## cubic LiHfRh2 in No. 225
linear response in PBEsol results
electron-phonon coupling λ: 0.18

## HfTaB4 in P6/mmm
r2SCAN+rVV10 results
width of the hyperbolic range of photon energy: 0.00 eV
chroma C*: 11
lightness L*: 80
redness a*: -1
yellowness b*: 11
least plasma energy over polarisations: 7.12 eV

## cubic Y4PtTe3 in No. 221
r2SCAN, for the best-conducting or the mean polarisation results
energy of the lowest plasmon for the best-conducting or the mean polarisation: 15.57 eV

## trigonal Th2N2Se in No. 164
r2SCAN+rVV10 results
net moment: 0.00 μB/atom